Crystal, System, Method, Remark, Reaction energy from total electronic energies [eV], "ΔG_rxn (200 °C, each gas at 1 bar) [eV]", "ΔG_rxn (300 °C, each gas at 1 bar) [eV]", "ΔG_rxn (400 °C, each gas at 1 bar) [eV]"
reaction Mo(C6H6)2(g) + 3 NH3(g) → Mo(s) + 9/2 C2H4(g) + 3 HCN(g), -, optB88-vdW//rev-vdW-DF2, "this method missed its lab check, putting depositions too far uphill", 5.56, 1.93, 1.26, 0.60
the reaction Ru(acac)3(g) + 9 H2O(g) → Ru(s) + 15 CO(g) + 39/2 H2(g), acac: acetylacetonate, rev-vdW-DF2, "this method missed its lab check, putting depositions too far uphill", 24.21, 3.66, 0.33, -3.02
reaction Rh(EtCp)(cod)(g) + 15 NH3(g) → Rh(s) + 15 HCN(g) + 51/2 H2(g), "cod: 1,5-cyclooctadiene", r2SCAN+rVV10//rev-vdW-DF2, "this method missed its lab check, putting depositions too far uphill", 36.93, 15.08, 11.76, 8.37
reaction Ir(EtCp)(chd)(g) + 26 H2O(g) → Ir(s) + 13 CO2(g) + 69/2 H2(g), "chd: 1,3-cyclohexadiene", rev-vdW-DF2, "this method missed its lab check, putting depositions too far uphill", 11.59, -5.03, -7.22, -9.50